DFT (r2SCAN) gives interstitial helium in monoclinic Ca3NiSn3 (space group C2/m) a He binding energy (one added atom) of -0.80 eV, a volume occupied by a single inserted He atom of 5.1 Å³ and a net spin moment change of the simulation cell after inserting one helium atom of 0.00 Bohr magnetons.

DFT (r2SCAN) gives interstitial helium in monoclinic CrP2 (space group C2/m) (remark: in a cell of 18 atoms) a He binding energy (one added atom) of -3.55 eV and a volume occupied by a single inserted He atom of 7.0 Å³.

DFT (r2SCAN) predicts that interstitial helium in orthorhombic ScNiCu (space group Cmcm) has a He binding energy (one added atom) of -2.27 eV, a volume occupied by a single inserted He atom of 6.0 Å³ and a net spin moment change of the simulation cell after inserting one helium atom of 0.00 Bohr magnetons.

DFT (r2SCAN) gives interstitial helium in tetragonal Nb5Si2As (space group I4/mcm) a He binding energy (one added atom) of -3.83 eV, a volume occupied by a single inserted He atom of 4.5 Å³ and a net spin moment change of the simulation cell after inserting one helium atom of 0.00 Bohr magnetons.

DFT (PBEsol) gives interstitial helium in tetragonal Sr2Nb8O11 (space group I4/mmm) a He binding energy (one added atom) of -1.19 eV, a volume occupied by a single inserted He atom of 4.3 Å³ and a net spin moment change of the simulation cell after inserting one helium atom of 0.00 Bohr magnetons.

DFT (r2SCAN) gives interstitial helium in monoclinic Co7Ga3 (space group C2/m) a He binding energy (one added atom) of -4.59 eV, a volume occupied by a single inserted He atom of 9.1 Å³ and a net spin moment change of the simulation cell after inserting one helium atom of 0.22 Bohr magnetons.

DFT (r2SCAN) predicts that interstitial He in V3SiC2 (space group P63/mmc) has a He binding energy (one added atom) of -4.14 eV, a volume occupied by a single inserted He atom of 8.2 Å³ and a net spin moment change of the simulation cell after inserting one helium atom of 0.00 Bohr magnetons.

DFT (r2SCAN) gives interstitial helium in monoclinic MgCoGe2O6 (space group C2/c) a He binding energy (one added atom) of -1.45 eV, a volume occupied by a single inserted He atom of 3.8 Å³ and a net spin moment change of the simulation cell after inserting one helium atom of 0.00 Bohr magnetons.

DFT (r2SCAN) predicts that interstitial helium in orthorhombic Ta3GaC (space group Cmcm) has a He binding energy (one added atom) of -4.34 eV, a volume occupied by a single inserted He atom of 4.3 Å³ and a net spin moment change of the simulation cell after inserting one helium atom of 0.00 Bohr magnetons.

DFT (r2SCAN) predicts that interstitial helium in Zr2SnC MAX phase has a He binding energy (one added atom) of -2.81 eV, a volume occupied by a single inserted He atom of 6.0 Å³ and a net spin moment change of the simulation cell after inserting one helium atom of 0.00 Bohr magnetons.

DFT (r2SCAN) predicts that interstitial helium in cubic Sc3ZrN3 (space group I-43m) (remark: in a cell of 28 atoms) has a He binding energy (one added atom) of -2.36 eV and a volume occupied by a single inserted He atom of 4.8 Å³.

DFT (r2SCAN) gives interstitial helium in cubic ordered Hf0.25Ti0.75N (space group Pm-3m) (remark: in a cell of 16 atoms) a He binding energy (one added atom) of -4.29 eV and a volume occupied by a single inserted He atom of 6.5 Å³.

DFT (r2SCAN) gives interstitial helium in monoclinic HfZr4O (space group C2/c) a He binding energy (one added atom) of -2.43 eV, a volume occupied by a single inserted He atom of 6.3 Å³ and a net spin moment change of the simulation cell after inserting one helium atom of 0.00 Bohr magnetons.

DFT (r2SCAN) predicts that interstitial helium in tetragonal YRh4Ge6 (space group I-42m) has a He binding energy (one added atom) of -1.49 eV, a volume occupied by a single inserted He atom of 4.1 Å³ and a net spin moment change of the simulation cell after inserting one helium atom of 0.00 Bohr magnetons.

DFT (r2SCAN) gives interstitial helium in triclinic Ni7PdSi8 (space group P-1) a He binding energy (one added atom) of -3.52 eV, a volume occupied by a single inserted He atom of 7.0 Å³ and a net spin moment change of the simulation cell after inserting one helium atom of 0.00 Bohr magnetons.

DFT (r2SCAN) predicts that interstitial helium in trigonal Nb2C (space group P-3m1) has a He binding energy (one added atom) of -3.27 eV, a volume occupied by a single inserted He atom of 4.5 Å³ and a net spin moment change of the simulation cell after inserting one helium atom of 0.00 Bohr magnetons.

DFT (r2SCAN) gives interstitial helium in MnP-type NiSi (space group Pnma) a He binding energy (one added atom) of -3.95 eV, a volume occupied by a single inserted He atom of 7.4 Å³ and a net spin moment change of the simulation cell after inserting one helium atom of 0.00 Bohr magnetons.

DFT (r2SCAN) predicts that interstitial helium in hexagonal IrZn15 (space group P-6m2) (remark: sensitive to the k-mesh, for that concentration alone, with the framework broken) has a He binding energy (one added atom) of -2.83 eV.

DFT (r2SCAN) gives interstitial helium in tetragonal AlTa2O6 (space group P4_2/mnm) a He binding energy (one added atom) of -2.00 eV, a volume occupied by a single inserted He atom of 2.4 Å³ and a net spin moment change of the simulation cell after inserting one helium atom of 0.00 Bohr magnetons.

DFT (r2SCAN) gives interstitial helium in rhombohedral ScHf4N5 (space group R-3m) a He binding energy (one added atom) of -3.61 eV, a volume occupied by a single inserted He atom of 5.0 Å³ and a net spin moment change of the simulation cell after inserting one helium atom of 0.00 Bohr magnetons.

DFT (r2SCAN) predicts that interstitial helium in orthorhombic LaNi2ZnAl4 (space group Immm) has a He binding energy (one added atom) of -2.17 eV, a volume occupied by a single inserted He atom of 9.4 Å³ and a net spin moment change of the simulation cell after inserting one helium atom of 0.00 Bohr magnetons.

DFT (r2SCAN) predicts that interstitial He in HfTi2AlN (space group Cmcm) (remark: in a cell of 20 atoms) has a He binding energy (one added atom) of -2.95 eV and a volume occupied by a single inserted He atom of 5.7 Å³.

DFT (r2SCAN) gives interstitial helium in monoclinic La15Ni8O32 (space group Cm) a He binding energy (one added atom) of -0.11 eV, a volume occupied by a single inserted He atom of 1.6 Å³ and a net spin moment change of the simulation cell after inserting one helium atom of 0.00 Bohr magnetons.

DFT (r2SCAN) gives interstitial helium in tetragonal Co9Si4B2 (space group I-42m) a He binding energy (one added atom) of -2.95 eV, a volume occupied by a single inserted He atom of 5.0 Å³ and a net spin moment change of the simulation cell after inserting one helium atom of 0.60 Bohr magnetons.

DFT (r2SCAN) predicts that interstitial He in TaPd2Cu (space group Pmmn) (remark: in a cell of 16 atoms) has a He binding energy (one added atom) of -3.91 eV and a volume occupied by a single inserted He atom of 9.1 Å³.

DFT (r2SCAN) gives interstitial helium in rhombohedral Ta2Al4C5 (space group R-3m) (remark: in a cell of 33 atoms) a He binding energy (one added atom) of -2.01 eV and a volume occupied by a single inserted He atom of 2.8 Å³.

DFT (r2SCAN) gives interstitial He in C49 TiSi2 (space group Cmcm) a He binding energy (one added atom) of -4.08 eV, a volume occupied by a single inserted He atom of 10.1 Å³ and a net spin moment change of the simulation cell after inserting one helium atom of 0.00 Bohr magnetons.

DFT (r2SCAN) gives interstitial He in Sc4TiN5 (space group I4/m) a He binding energy (one added atom) of -3.49 eV, a volume occupied by a single inserted He atom of 5.2 Å³ and a net spin moment change of the simulation cell after inserting one helium atom of 0.00 Bohr magnetons.

DFT (r2SCAN) gives interstitial helium in monoclinic Hf2NbC2 (space group C2/c) a He binding energy (one added atom) of -2.80 eV, a volume occupied by a single inserted He atom of 3.8 Å³ and a net spin moment change of the simulation cell after inserting one helium atom of 0.00 Bohr magnetons.

DFT (r2SCAN) predicts that interstitial He in Rh4GeAs3 (space group Pm) has a He binding energy (one added atom) of -2.61 eV, a volume occupied by a single inserted He atom of 6.2 Å³ and a net spin moment change of the simulation cell after inserting one helium atom of 0.00 Bohr magnetons.

DFT (r2SCAN) predicts that interstitial helium in monoclinic Mg17GaAl11 (space group Cm) has a He binding energy (one added atom) of -1.80 eV, a volume occupied by a single inserted He atom of 12.7 Å³ and a net spin moment change of the simulation cell after inserting one helium atom of 0.00 Bohr magnetons.

DFT (r2SCAN) gives interstitial helium in orthorhombic TaRuP (space group Pnma) a He binding energy (one added atom) of -4.56 eV, a volume occupied by a single inserted He atom of 6.6 Å³ and a net spin moment change of the simulation cell after inserting one helium atom of 0.00 Bohr magnetons.